Simulation summary

Within DFT (r2SCAN), tetragonal Al2ScSi [I4/mmm] is found to have a per-atom electron population of the occupied Sc(3d) states of 2.2, a mean energy of the filled scandium 3d states measured from the Fermi level of -2.04 eV, a per-atom electron population of the occupied Al(3p) states of 2.2, a mean energy of the filled aluminum 3p states measured from the Fermi level of -3.68 eV, a per-atom electron population of the occupied Si(3p) states of 2.7 and a mean energy of the filled silicon 3p states measured from the Fermi level of -3.35 eV.
Sr2Ag5Al5 [Amm2] was studied in DFT (r2SCAN), where its per-atom electron population of the occupied Ag(4d) states equals 9.8, its mean energy of the filled silver 4d states measured from the Fermi level equals -5.52 eV, its per-atom electron population of the occupied Al(3p) states equals 2.7 and its mean energy of the filled aluminum 3p states measured from the Fermi level equals -3.11 eV.
orthorhombic Zn6CuV [Amm2] was studied in DFT (r2SCAN), where its per-atom electron population of the occupied V(3d) states equals 4.4, its mean energy of the filled vanadium 3d states measured from the Fermi level equals -1.41 eV, its per-atom electron population of the occupied Cu(3d) states equals 9.8, its mean energy of the filled copper 3d states measured from the Fermi level equals -3.28 eV, its per-atom electron population of the occupied Zn(3d) states equals 10 and its mean energy of the filled zinc 3d states measured from the Fermi level equals -7.75 eV.
tetragonal CrTaP [P4/nmm] was studied in DFT (r2SCAN), where its per-atom electron population of the occupied Ta(5d) states equals 4.2, its mean energy of the filled tantalum 5d states measured from the Fermi level equals -3.44 eV, its per-atom electron population of the occupied Cr(3d) states equals 5.3, its mean energy of the filled chromium 3d states measured from the Fermi level equals -2.63 eV, its per-atom electron population of the occupied P(3p) states equals 3.6 and its mean energy of the filled phosphorus 3p states measured from the Fermi level equals -5.80 eV.
full-Heusler InTiNi2 was studied in DFT (r2SCAN), where its per-atom electron population of the occupied In(5p) states equals 2.8 and its mean energy of the filled indium 5p states measured from the Fermi level equals -3.46 eV.
orthorhombic AgTl2BrCl2 [Cmcm] was studied in r2SCAN+rVV10, where its per-atom electron population of the occupied Tl(6s) states equals 1.9, its centroid of the occupied Tl 6s PDOS (E_VBM = 0) equals -4.06 eV, its per-atom electron population of the occupied Tl(6p) states equals 0.8, its per-atom electron population of the occupied Ag(4d) states equals 9.9, its centroid of the occupied Ag 4d PDOS (E_VBM = 0) equals -2.17 eV and its per-atom electron population of the occupied Br(4p) states equals 5.5.
zircon-type scandium phosphate [I4_1/amd] was studied in DFT (r2SCAN), where its per-atom electron population of the occupied Sc(3d) states equals 1.1, its centroid of the occupied Sc 3d PDOS (E_VBM = 0) equals -3.32 eV, its per-atom electron population of the occupied P(3p) states equals 1.0, its centroid of the occupied P 3p PDOS (E_VBM = 0) equals -5.23 eV, its per-atom electron population of the occupied O(2p) states equals 5.0 and its centroid of the occupied O 2p PDOS (E_VBM = 0) equals -2.85 eV.
Within DFT (r2SCAN), orthorhombic MnWB [Pmma] is found to have a per-atom electron population of the occupied W(5d) states of 4.9, a mean energy of the filled tungsten 5d states measured from the Fermi level of -3.64 eV, a per-atom electron population of the occupied Mn(3d) states of 5.8, a mean energy of the filled manganese 3d states measured from the Fermi level of -2.47 eV, a per-atom electron population of the occupied B(2p) states of 2.7 and a mean energy of the filled boron 2p states measured from the Fermi level of -4.74 eV.
orthorhombic AgCrSe2O6 [Pna2_1] was studied in r2SCAN+U, where its per-atom electron population of the occupied O(2p) states equals 4.9 and its centroid of the occupied O 2p PDOS (E_VBM = 0) equals -3.62 eV.
Within DFT (r2SCAN), cubic SnPtRhNi [F-43m] is found to have a per-atom electron population of the occupied Sn(5s) states of 1.3, a mean energy of the filled tin 5s states measured from the Fermi level of -9.00 eV, a per-atom electron population of the occupied Sn(5p) states of 2.7 and a mean energy of the filled tin 5p states measured from the Fermi level of -4.79 eV.
Within r2SCAN+rVV10, monoclinic AgKCsBr3 [P2_1/m] is found to have a per-atom electron population of the occupied Br(4p) states of 5.7 and a centroid of the occupied Br 4p PDOS (E_VBM = 0) of -1.14 eV.
Within r2SCAN+rVV10, triclinic C19H11Cl2N3O2S [P-1] is found to have a per-atom electron population of the occupied N(2p) states of 3.2, a centroid of the occupied N 2p PDOS (E_VBM = 0) of -5.50 eV, a per-atom electron population of the occupied S(3p) states of 3.9, a centroid of the occupied S 3p PDOS (E_VBM = 0) of -3.64 eV, a per-atom electron population of the occupied Cl(3p) states of 5.0 and a centroid of the occupied Cl 3p PDOS (E_VBM = 0) of -3.43 eV.